First-principles data

Task: estimate the HSE06 result for the point defect Rh_i in alpha-gallium nitride (charge 0, spin 1/2, about C1 symmetry, nucleus: Ga with 4 N at 1.89 to 2.12 Å and 1 Rh at 2.30 Å, 2.3 Å from the atom with the most spin) (remark: the isotropic part lacks core polarization).
Answer: ⁶⁹Ga isotropic hyperfine coupling -70.8 MHz and b(⁶⁹Ga) (axial hf term, A∥ = a + 2b) 5.09 MHz

Q: What does ωB97X-D3(BJ) give for the gas-phase oxidative addition Ru(cymene) + CH3OH → RuH(cymene)(CH3O) (cymene: p-cymene)?
A: The O···H separation in the product after cleavage of this bond is 2.52 Å, the Mayer bond order between the formerly bonded O and H atoms in the product is 0.00, the Ru-O distance in the product (new bond) is 1.91 Å, the Mayer bond order (MBO) of the newly formed Ru–O bond in the product is 0.78, the Ru-H distance in the product (new bond) is 1.61 Å and the Mayer bond order (MBO) of the newly formed Ru–H bond in the product is 0.94.

Task: estimate the rev-vdW-DF2 result for Rh(acac)(cod) adsorbed on Rh(211) precovered with 7.9 O per nm² (1.78 nm² cell, acac: acetylacetonate, cod: 1,5-cyclooctadiene) (remark: this method missed its lab check on clean surfaces; the surface itself rearranges; the clean surface was searched harder than the layer; it binds differently on the clean surface).
Answer: ΔΔE_ads vs. clean surface (positive = weaker binding) 1.86 eV

Q: What does DD-r²SCAN give for the point defect N_O in ordered Hf0.5Zr0.5O2 [Pc, no. 7] (O site, CN = 2 Hf + 1 Zr, ⟨d⟩ = 2.11 Å, M = 1 μB (q = 0) and 0 μB (q = -1), metastable geometry for q = -1) (remark: one charge is never the lowest (negative U); such values missed their lab check)?
A: The emission FWHM at 0 K for electron capture in charge state 0 is 0.54 eV.

Task: estimate the harmonic transition-state theory on rev-vdW-DF2 result for the reaction SiBr3N(CH3)2* → SiBr2N(CH3)2* + Br* on Si-terminated Mo5Si3(110) (remark: this method missed its lab check on barriers).
Answer: log10 of the forward rate coefficient in s⁻¹ at 200 °C 9.2, log10 of the forward rate coefficient in s⁻¹ at 300 °C 9.7, log10 of the forward rate coefficient in s⁻¹ at 400 °C 10.1, log₁₀(k_−1/s⁻¹), reverse step, per site with θ = 1 for each reacting adsorbate, T = 300 °C -5.5 and common logarithm of the reaction probability per molecule striking the surface from the gas at 300 °C -3.1

Task: estimate the r2SCAN result for a Zn atom (bonded to 5 O; 3.95 Å from the defect) at an O vacancy holding one H (charge -1; as H on metal; the missing O was bonded to 2 Ga and 1 Zn; nearest metals Ga at 1.6 Å, Zn at 2.0 Å, Ga at 2.9 Å, Zn at 3.0 Å and Zn at 3.3 Å) in amorphous oxide of Ga and Zn in the atomic ratio 1:5 (remark: such values missed their lab check; a learned potential made the glass; metals trap two of the electrons, and in HSE06 such forms are almost never as stable as charge +1).
Answer: ⁶⁷Zn NQCC (C_Q) 10.3 MHz and electric-field-gradient (EFG) asymmetry η 0.46

Q: What does PBEsol on HSE06 geometries give for Hf on Al's site next to Hf on Al's site in wurtzite AlN [P63mc] (charge +1, spin 1/2, about Cs symmetry, nucleus: Al with 4 N at 1.86 to 1.90 Å, 3.15 Å from the atom with the most spin, mean of 2 alike)?
A: The quadrupole coupling constant CQ(²⁷Al) is -3.61 MHz and the net unpaired spin inside the atomic Voronoi polyhedron is 0.005 electrons.

Q: What does HISS give for a vacant O site near the interface of the Hf0.5Zr0.5O2/SiO2 stack on the (001) face of Si (4.6 Å into the amorphous Hf0.5Zr0.5O2 from interface 2, the first interface of SiO2 with Hf0.5Zr0.5O2, at a site bonded to 2 Hf + 1 Zr, Fermi level at the VBM of Si, against O2 molecules) (remark: one site in one model; not converged with the cell's size; a lower structure may be missing; not checked against measurements)?
A: The E^f (q = +2) is 3.39 eV.

Task: estimate the PBEsol on rescaled r²SCAN geometries result for a free-standing 1.02 nm diameter [100] nanowire of HfN [Fm-3m] (32 atoms per repeat, as Hf16N16) (remark: not checked against measurements).
Answer: excess energy with respect to bulk at 0 K 0.608 eV atom⁻¹ and excess energy normalized by the nominal surface area at 0 K 2.18 J m-2

Q: What does r²SCAN+rVV10//rev-vdW-DF2 give for H atom on the mixed Al/Rh-terminated RhAl(110) surface bearing 3.0 PF3/nm² (lateral cell area: 1.01 nm²) (remark: the same calculation in rev-vdW-DF2 missed its lab check on clean surfaces)?
A: The formation energy E_f with respect to gaseous H2 is -0.59 eV and the ΔΔE_ads vs. clean surface (positive = weaker binding) is 0.01 eV.

Q: What does LAK on r²SCAN geometries give for a Ga atom (bonded to 5 O; 3.05 Å from the defect) at interstitial H (charge -1; as H on metal; nearest metals Zn at 1.6 Å, Ga at 1.9 Å, Ga at 2.9 Å, Ga at 2.9 Å and Ga at 3.0 Å) in amorphous oxide of Ga and Zn in the atomic ratio 2:1 (remark: such values missed their lab check; a learned potential made the glass; usually not the lowest form at this charge)?
A: The ⁷¹Ga quadrupole coupling C_Q (eQV_zz/h) is -5.4 MHz.

Q: What does r²SCAN+rVV10 give for the band of the bend of NH bonded to two Si (the lower in wavenumber of 2 such; 3 modes per cell) at the reacting site before the step N-H* + HfBr4 → N-HfBr3* + HBr on β-Si3N4(0001) covered with NH2 (6.0 nm⁻²) and NH (6.0 nm⁻²) (A_cell = 1.5 nm²)?
A: The fraction of the band's vibrational character from the assigned motion is 71 %.

Task: estimate the ωB97X-D3(BJ) result for the vapor-phase oxidative addition (OA) step RuCl4 + HCl → RuHCl5 (remark: a ground state's spin is unsure; spin-contaminated; a species has a lower, rearranged form).
Answer: entropy of reaction at 298 K and 1 bar -122.7 J/(mol K) and reaction zero-point energy change ΔE_ZPE 6.0 kJ/mol

Task: estimate the r²SCAN molecular dynamics result for one impact of a neutral 50 eV Ar atom on dimerized Si0.5Ge0.5(100) (2×1) with one Cl adsorbed on every dimer atom (normal incidence (polar angle 0°), impact parameter 0.1 Å to the highest atom (Cl), 0.10 Å to Cl 2.0 Å above the top and 0.75 Å to Ge at the top, slab temperature 0 K, depths below the host's topmost atom, negative above) (remark: one trajectory, not a mean).
Answer: nearest-neighbor distance dNN of the projectile at 46.7 fs 3.43 Å, nearest-neighbor distance dNN of the projectile at 71 fs 3.48 Å, nearest-neighbor distance dNN of the projectile at 94.2 fs 3.46 Å, nearest-neighbor distance dNN of the projectile at 117.7 fs 3.59 Å and nearest-neighbor distance dNN of the projectile at 141 fs 3.82 Å

Task: estimate the PBEsol on r²SCAN geometries result for the point defect Ag_B in HfB2 (hafnium diboride) [P6/mmm, no. 191] (remark: not checked against measurements; may not be converged with the cell's size).
Answer: solution energy of Ag relative to bulk Ag and bulk B 5.86 eV

Task: estimate the r²SCAN+rVV10 result for a 4-atom In cluster on clean TiSi2(001) in the C54 structure (lowest-energy geometry found, no chemical reaction with the support) (remark: this method missed its lab check; the thin slab distorts; the surface is metastable, as it has a lower form).
Answer: E_bind per atom, free-atom reference (positive = stable) 2.81 eV